First-principles data

Os (P63/mmc) (averaged over orientations, single crystal with fully diffuse surfaces) was studied in r2SCAN + a Boltzmann size-effect model, where its thin-film resistivity at 295 K (5 nm thick) equals 13.2 μΩ cm, its thin-film resistivity at 295 K (10 nm thick) equals 10.3 μΩ cm, its thin-film resistivity at 295 K (20 nm thick) equals 8.83 μΩ cm and its thin-film resistivity at 295 K (50 nm thick) equals 7.98 μΩ cm.
ZnNiSb (F-43m) (Fuchs–Sondheimer p = 0, no grain-boundary scattering, averaged over orientations) was studied in r2SCAN+SOC + a Boltzmann size-effect model (remark: not checked against measurements; its bulk resistivity comes from a calculation that missed its lab check), where its thin-film resistivity at 295 K (5 nm thick) equals 17.5 μΩ cm, its thin-film resistivity at 295 K (10 nm thick) equals 12.9 μΩ cm, its thin-film resistivity at 295 K (20 nm thick) equals 10.4 μΩ cm and its thin-film resistivity at 295 K (50 nm thick) equals 8.89 μΩ cm.